Computed values

A Zr atom (bonded to 1 H at 1.91 Å and 7 O at 2.11 to 2.44 Å; bonded to the added H; 2.8 Å into the orthorhombic Hf0.5Zr0.5O2 from the electrode's outer plane that the polarization points away from) at interstitial H (2.2 Å into the orthorhombic Hf0.5Zr0.5O2 from the electrode's outer plane that the polarization points away from) in a stack of TiN(111)/Hf$_{0.5}$Zr$_{0.5}$O$_{2}$ (orthorhombic)/TiN(111) + 5.6 O/nm² was studied in PBEsol ΔSCF on r2SCAN geometries (remark: atoms' shifts narrowly missed their lab check; one small model of the interface; the oxide has a head-to-head domain wall; without the defect, a final state screened by an electron from the metal, up to 1 eV under the poorly screened one; a final state screened by an electron from the metal, up to 1 eV under the poorly screened one), where its defect-induced shift in the Zr 3d binding energy of the same atom equals -0.24 eV, its initial-state Zr 3d binding energy shift relative to the same atom in the defect-free structure equals -0.39 eV and its final-state relaxation contribution to the Zr 3d BE shift vs. the same atom with no defect equals 0.15 eV.